{"compound": "TiGaB", "space_group": "P-6m2", "system": "+0.5% biaxial strain in the (0001) plane", "method": "HSE06", "density of states within about 0.2 eV of the Fermi level [states/eV per atom]": 0.107, "energy relative to the unstrained cell [meV/atom]": 0.929, "mean in-plane stress, positive in tension [GPa]": 2.350}
{"compound": "trigonal CdSe2Sn2Te", "space_group": "P3m1", "method": "r²SCAN", "density of states within about 0.2 eV of the Fermi level [states/eV per atom]": 0.023}
{"compound": "hexagonal NRe3", "space_group": "P-6m2", "method": "HISS", "density of states within about 0.2 eV of the Fermi level [states/eV per atom]": 0.343, "mean Fermi velocity [10⁵ m/s]": 7.328}
{"compound": "triclinic Al2CuSeTe3", "space_group": "P1", "method": "PBEsol", "density of states within about 0.2 eV of the Fermi level [states/eV per atom]": 0.611}
{"compound": "tetragonal CuHf4Zr", "space_group": "P4/mmm", "method": "LDA", "density of states within about 0.2 eV of the Fermi level [states/eV per atom]": 1.037}
{"compound": "1T-SiTe2", "space_group": "P-3m1", "system": "+2.4% biaxial strain in the (0001) plane", "method": "r²SCAN+rVV10", "density of states within about 0.2 eV of the Fermi level [states/eV per atom]": 0.462, "mean Fermi velocity [10⁵ m/s]": 3.916, "energy relative to the unstrained cell [meV/atom]": 12.56, "mean in-plane stress, positive in tension [GPa]": 2.793}
{"compound": "orthorhombic Ge3Pb2Si", "space_group": "Imm2", "method": "HSE06", "density of states within about 0.2 eV of the Fermi level [states/eV per atom]": 0.163}
{"compound": "tetragonal Fe4PdPt3", "space_group": "I4/mmm", "method": "r²SCAN", "density of states within about 0.2 eV of the Fermi level [states/eV per atom]": 0.593, "spin polarisation near the Fermi level [%]": -58.87, "largest spin moment on one atom [μB]": 3.288}
{"compound": "hexagonal Hf2NZn", "space_group": "P63/mmc", "system": "at 4.5 GPa", "method": "PBEsol", "density of states within about 0.2 eV of the Fermi level [states/eV per atom]": 0.409}
{"compound": "orthorhombic BiGaInN", "space_group": "Pmn21", "method": "PBEsol", "remark": "doubtful: it relaxed to a cell whose proportions differ from the given one's by over 8%", "density of states within about 0.2 eV of the Fermi level [states/eV per atom]": 0.312}
{"compound": "rhombohedral CuLaPdZn", "space_group": "R3m", "method": "LDA", "density of states within about 0.2 eV of the Fermi level [states/eV per atom]": 0.621, "mean Fermi velocity [10⁵ m/s]": 4.847}
{"compound": "rock-salt SZr", "method": "PBEsol", "density of states within about 0.2 eV of the Fermi level [states/eV per atom]": 0.659, "mean Fermi velocity [10⁵ m/s]": 8.288}